Calculated properties

We ran PET-MAD-S 1.6 (machine-learned potential) on Bi_Se in a sheet of ZrSeTe (on 1 of 12 sublattice sites) and found that its ΔE_sub is 2.97 eV.

We ran r2SCAN+rVV10 on Ru substituting for Ir in ullmannite-type IrSbSe (P213) (1 in 8) (remark: doubtful: it includes the strain energy of another functional's geometry) and found that its ΔE_sub is 1.09 eV.

When Zn_Cu in cubic TiCoCuAl (F-43m) (on 1 of 8 sublattice sites) is calculated with PBEsol, the ΔE_sub is 0.10 eV.

We ran r2SCAN+D3(BJ)-ATM on Pd_Al in zinc-blende AlP (on 1 of 27 sublattice sites) (remark: doubtful: it includes the strain energy of another functional's geometry) and found that its ΔE_sub is 2.74 eV.

When Sb_Ge (8-fold site) in orthorhombic La2ScRh4Ge3 (C222) (on 1 of 9 sublattice sites) is calculated with PBEsol, the ΔE_sub is -0.23 eV.

When Mg substituting for In (6-fold site) in Ni2AgIn (P-3m1) (1 in 9) is calculated with HSE06 (remark: doubtful: it includes the strain energy of another functional's geometry), the ΔE_sub is 0.37 eV.

We ran PET-OMat-S (machine-learned potential) on Bi_Ge (site 2 of 3) in monoclinic BaSrGe3 (C2/c) (on 1 of 18 sublattice sites) and found that its ΔE_sub is 0.19 eV.

When Pt_Cu (next to 10 Co and 2 Cu) in monoclinic Co3Cu2 (Cm) (on 1 of 12 sublattice sites) is calculated with PET-OMat-S (machine-learned potential), the ΔE_sub is -0.63 eV.